Simulation summary

- substitutionally Re-doped HfS2 (P-3m1, 11.1% of Hf sites, 1.7×10²¹ cm⁻³), neutral dopants periodically arranged in the layered bulk, cell fixed to the undoped r2SCAN+rVV10 one, spin-orbit interaction omitted: HSE06 on r2SCAN+rVV10 geometries (remark: not checked against measurements) mean energy of the lowest minority-spin Re d level in the conduction band (above the valence band edge) 2.28 eV, bottom of the lowest minority-spin Re d level in the conduction band (above the valence band edge) 2.22 eV, top of the lowest minority-spin Re d level in the conduction band (above the valence band edge) 2.38 eV, filling of the lowest minority-spin Re d level in the conduction band 0.0 %, share on Re of the lowest minority-spin Re d level in the conduction band 54 %